| compound | space group | method | result |
|---|---|---|---|
| Ag2P2O7 | C2/m | r2SCAN meta-GGA | shear modulus 34.1 GPa; Young's modulus E 90.4 GPa; Poisson ratio (ν) 0.33; theoretical density 4.65 g/cc; bulk modulus (K) 72.0 GPa; universal elastic anisotropy index 3.2 |
| RbLiU2S5 (rubidium lithium uranium sulfide) | I4/mcm | r2SCAN meta-GGA | ⟨V_Bader⟩(Rb) 25.9 Å3; ⟨V_Bader⟩(Li) 3.6 Å3; ⟨V_Bader⟩(U) 19.0 Å3; ⟨V_Bader⟩(S) 28.3 Å3 |